When SrScSb (space group #139) is calculated with r2SCAN+SOC, the density of states within about 0.4 eV of the Fermi level is 1.013 states/eV per atom.